First-principles data

formula & symmetry & case & theory & specific surface energy [J/m2] \\
\hline
Y4Al4O11 & P1 & (010) surface & DFT-r2SCAN & 1.59 \\